Simulation summary

Formula & Symmetry & Method & Reflectivity (450 nm) [%] & Reflectivity (550 nm) [%] & Reflectivity (633 nm) [%] & Reflectivity (650 nm) [%] \\
\hline
LaNiRhSnSb & P4/nmm & r²SCAN & 43 & 48 & 55 & 55 \\
LaRhZn2 & Cmcm & r²SCAN & 51 & 53 & 53 & 54 \\
Ca2Pt2Si & Fdd2 & r²SCAN & 48 & 52 & 55 & 56 \\
Ag6Au5Bi & Cmmm & r²SCAN & 66 & 80 & 81 & 81 \\